Computed values

the gas-phase dissociative ionization e⁻ + MgCp(NHMe) → MgCp⁺ + NHMe + 2 e⁻ was studied in r2SCAN-D4//ωB97X-D3(BJ) (remark: not checked against measurements), where its thermochemical threshold energy at 0 K equals 9.50 eV. Within scalar-relativistic Hartree-Fock, the germanium–krypton neutral-atom pair in isolation (lowest electronic state found, relative to the separated-atom limit) (remark: not checked against measurements) is found to have an interaction energy (2 Å apart) of 3.790 eV, an interaction energy (2.2 Å apart) of 1.977 eV, an interaction energy (2.4 Å apart) of 1.048 eV, an interaction energy (2.6 Å apart) of 0.559 eV and an interaction energy (2.8 Å apart) of 0.298 eV. Within r²SCAN, an In atom (bonded to 6 O; 3.93 Å from the defect) at an O vacancy holding two H (charge 0; as two H on metals; the missing O was bonded to 1 In, 1 Ga and 1 Zn; nearest metals Zn at 1.9 Å, Ga at 1.9 Å, In at 2.3 Å, Zn at 3.4 Å and Zn at 3.5 Å) in In-Ga-Zn oxide (amorphous, 5:1:6 metal atomic ratio) (remark: such values missed their lab check, which had only other elements; a learned potential made the glass) is found to have a quadrupole coupling C_Q of ¹¹⁵In of 127 MHz and a field-gradient asymmetry η of 0.73. Within r2SCAN+rVV10, hexagonal wurtzite Al₀.₆₇Sc₀.₃₃N having Mg on 18.8% of its cation sites and compensating vacancies on 6.25% of its N sites (zero stress, one Al₂₃Sc₁₆Mg₉N₄₅ special quasirandom structure (SQS)) is found to have an effective coordination number of N of 3.8 and a mean bond length of N of 1.969 Å. the cleavage of the Si–O bond by aqueous OH⁻ in the Si(OSiH₃)₂(OCH₃)-OSiH₃ cluster model of SiO₂ (1 M etchant, 3 more waters treated explicitly, associative channel) was studied in ωB97M-V/SMD//B3LYP-D4 (remark: this method missed its lab check), where its Gibbs energy barrier at 25 °C (largest rise from the reactants or any minimum reached first) equals 52.6 kJ/mol, its log10 of the Eyring rate per bond in s⁻¹ (25 °C, 1 mol/L of etchant) equals 3.6 and its log10 of the second-order Eyring rate constant per bond in L mol⁻¹ s⁻¹ (25 °C, dilute limit) equals 3.6. Within transition-state theory on HSE06-D3(BJ)//r2SCAN+rVV10, the reaction O-H* + HfCl4 → O-HfCl3* + HCl at a full inhibitor layer of aniline (bound by aniline + OH* → C6H6N* + H2O; 4.3 per nm²), less one molecule per cell, on amorphous InGaZnO4 with 6.9 OH per nm² (1.16 nm² cell, gas at 10 Pa) (remark: not checked against measurements; from a constrained structure, not a true saddle; one patch of a glass that a learned potential made; the slab has a lower form; with estimated vibrations) is found to have a log10 of the net rate per site in s⁻¹, ignoring competing reactions (150 °C) of 0.3, a log10 of the net rate per site in s⁻¹, ignoring competing reactions (250 °C) of 1.1 and a log10 of the net rate per site in s⁻¹, ignoring competing reactions (350 °C) of 0.6. Within GGA-PBEsol, the band of the bend of OH bonded to two Al (the 3rd highest in wavenumber of 3 such; one mode per cell) at the reacting site before the step O-H* + Hf(MeCp)2Me(OMe) → O-Hf(MeCp)2(OMe)* + CH4 on hydroxylated α-Al2O3(0001), with 15.3 bridging OH per nm² (1.4 nm² cell) (remark: not checked against measurements; less sure, as it couples to atoms that were held; rough, from few k-points) is found to have an infrared intensity (per cell, summed over both in-plane directions) of 780 km/mol. the carbon–tantalum neutral-atom pair in isolation (lowest-energy electronic solution found) was studied in scalar-relativistic r2SCAN, where its energy of the next electron configuration found above the lowest (0.2 Å apart) equals 0.06 eV, its energy of the next electron configuration found above the lowest (0.25 Å apart) equals 0.68 eV, its energy of the next electron configuration found above the lowest (0.45 Å apart) equals 0.97 eV, its energy of the next electron configuration found above the lowest (0.5 Å apart) equals 0.29 eV, its energy of the next electron configuration found above the lowest (0.6 Å apart) equals 0.56 eV and its energy of the next electron configuration found above the lowest (0.9 Å apart) equals 0.32 eV. An O atom (bonded to 2 Ga and 1 Zn; to 2 Ga without the defect; 2.29 Å from the defect) at an O vacancy holding one H (charge +1; as H on metal; the missing O was bonded to 1 Ga and 3 Zn; nearest metals Zn at 1.7 Å, Zn at 1.8 Å, Zn at 2.6 Å, Ga at 3.2 Å and Ga at 3.2 Å) in amorphous oxide of Ga and Zn in the atomic ratio 1:1 was studied in HSE06 on r2SCAN geometries (remark: such values missed their lab check; a learned potential made the glass; includes a lasting rearrangement of the glass), where its quadrupole coupling C_Q of ¹⁷O equals 5.79 MHz. A Ta atom (bonded to 5 F and H) of intact adsorbed TaF5 on Si(100)-(2×1) with two H atoms per dimer, one at each end (at a coverage of 0.85/nm²) was studied in PBEsol ΔSCF on r2SCAN+rVV10 geometries (remark: not checked against measurements; less sure, as electrons probably drifted into a level that the hole pulls down; less sure for a transition metal in a compound), where its core-level Ta 4f7/2 binding-energy shift (relative to Ta bonded to 5 F in gaseous TaF5) equals -2.82 eV. Within GGA-PBEsol, the band of the torsion of CH3 bonded to N (mixed with the torsion of CH3 bonded to C; 2 modes per cell) at the reacting site after the step N-H* + Hf(NEtMe)4 → N-Hf(NEtMe)3* + HNEtMe on (0001)-oriented β-Si₃N₄ with 6.0 NH₂ and 6.0 NH surface species per nm² (cell area 1.5 nm²) (remark: not checked against measurements; the product may have lower forms; less sure, as it couples to atoms that were held) is found to have an infrared intensity (per cell, field normal to the surface) of 4.4 km/mol. Within r2SCAN+rVV10, a 2-atom W cluster on α-cristobalite SiO₂(101) at 4.9 Cl nm⁻² (lowest-energy flat-lying configuration) is found to have a shortest W-W distance within the cluster of 2.11 Å, a shortest distance to a surface Cl atom of 2.91 Å, a net Bader charge on the cluster of 0.10 e, a net Hirshfeld spin moment on the cluster of 0.1 μB and an adhesion energy against the free cluster frozen in this shape (positive if bound) of 0.66 eV. the ruthenium–cesium neutral-atom pair in isolation (lowest electronic state located, positive if the negative end points away from Cs) was studied in scalar-relativistic r2SCAN, where its dipole moment (1.4 Å apart) equals -0.19 D, its dipole moment (1.5 Å apart) equals -0.67 D, its dipole moment (1.6 Å apart) equals -0.40 D, its dipole moment (1.8 Å apart) equals 0.51 D, its dipole moment (2 Å apart) equals 1.68 D and its dipole moment (2.2 Å apart) equals 2.97 D. Within r²SCAN, O vacancy with 2 added H atoms near the amorphous Al₂O₃/amorphous SiO₂ interface (0.6 Å from interface 1 on the amorphous Al₂O₃ side) (remark: one site in one model; includes a wider rearrangement of the stack; the same calculation in HSE06 missed its lab check) is found to have a transition level above valence band of amorphous Al2O3 (+2/0) of 2.13 eV. the ligand-exchange equilibrium [Ru(H₂O)₆]³⁺ + C₃H₆NO₂⁻ ⇄ [Ru(C₃H₆NO₂)(H₂O)₄]²⁺ + 2 H₂O in aqueous medium (ligand, in any protonation state: L-alaninate) was studied in ωB97M-V/SMD//B3LYP-D4 with no outer waters (remark: this method missed its lab check; the method's mean absolute error on like measurements is 8.1 log units), where its log10 of the binding constant at 25 °C equals 29.0 and its standard Gibbs energy of reaction at 25 °C equals -165.6 kJ/mol. Within r2SCAN+rVV10, one Ti atom on suspended graphene with a C mono-vacancy under 4% tensile biaxial strain (relaxed adsorbed position, 71 atoms per periodic cell of the sheet) is found to have a work function (on the atom's side) of 3.98 eV. the reaction cyclo[CH(SiCl)CHCHCHCH]* → (Cp)* + SiCl* on Si/Ti-terminated C54-TiSi2(131) (axes a < b < c) was studied in RPBE//rev-vdW-DF2 (remark: an earlier saddle may be higher; the top lies below the separated reactants or products), where its activation barrier from the adsorbed reactant equals -0.05 eV. Zn-doped Pbcn HfO₂ (9.38 cat.% Zn) with compensating O vacancies on 4.69% of O sites (zero stress, one Hf₂₉Zn₃O₆₁ special quasirandom structure (SQS)) was studied in GGA-PBEsol (remark: not checked against measurements), where its shortest edge of the pseudocubic cell equals 4.912 Å, its middle edge of the pseudocubic cell equals 5.197 Å and its longest edge of the pseudocubic cell equals 5.690 Å. Ru(chd)(CO)3 adsorbed on Ru(0001) precovered with 5.0 O per nm² (1.59 nm² cell, chd: 1,3-cyclohexadiene) was studied in optB88-vdW//rev-vdW-DF2 (remark: the same calculation in rev-vdW-DF2 missed its lab check on clean surfaces), where its adsorption energy (negative if bound) equals -2.72 eV and its change in adsorption energy from the clean surface (positive if weaker) equals 0.73 eV. the germanium–bromine neutral-atom pair in isolation (lowest electronic state located, positive if the negative end points away from Br) was studied in scalar-relativistic r2SCAN, where its dipole moment (1.2 Å apart) equals 2.88 D, its dipole moment (1.3 Å apart) equals 2.88 D, its dipole moment (1.4 Å apart) equals 2.78 D, its dipole moment (1.5 Å apart) equals 2.58 D, its dipole moment (1.6 Å apart) equals 2.29 D and its dipole moment (1.8 Å apart) equals 1.46 D. Within r2SCAN+rVV10 with HSE06 band edges, tellurium-site silicon in rhombohedral antimony tritelluride (R3̄m, #166) (3a site, CN = 6 (Sb), d_avg = 3.17 Å) (remark: a further charge may be stable; this method missed its lab check) is found to have a highest stable charge of 0.00 e and a lowest stable charge of -2 e. Within ωB97M-V//ωB97X-D3(BJ), the gas-phase dissociation SnCl4(NHMe2) → SnCl3(NHMe2) + Cl (remark: not checked against measurements) is found to have a bond dissociation energy at 0 K of 3.39 eV. gaseous SnMe3(OiPr) (name: isopropoxotrimethyltin) was studied in ωB97M-V//ωB97X-D3(BJ) (remark: the ion is at best metastable), where its share of the extra electron's orbital in the relaxed anion that lies outside the free atoms' occupied shells equals 6 % and its root-mean-square radius of the extra electron's orbital in the relaxed anion equals 2.2 Å. Within transition-state theory on RPBE//r2SCAN+rVV10, the reaction SiH2* → SiH* + H* (decomposition of an adsorbed fragment; the group's H moves to a surface Ge atom that is bonded to its site) bridging neighbouring atoms of two dimers in one row (Ge and Ge) on otherwise clean Si(001)-(2×1) with a Ge top layer (2.36 nm² surface cell) (remark: r2SCAN+rVV10 missed its lab check on barriers; the reference surface relaxed to a lower form) is found to have a log10 of the rate constant of crossing the barrier in s⁻¹ (400 °C) of 4.6, a log10 of the rate constant of crossing the barrier in s⁻¹ (600 °C) of 6.6, a log10 of the rate constant of crossing the barrier in s⁻¹ (800 °C) of 7.8 and a log10 of the rate constant of crossing the barrier in s⁻¹ (1000 °C) of 8.7.